Calculated properties

compound & space group & method & formation enthalpy [eV per atom] \\
\hline
monoclinic Ag$_{16}$In$_{15}$CmSe$_{16}$S$_{16}$ & P2, #3 & r2SCAN+rVV10 & -0.56 \\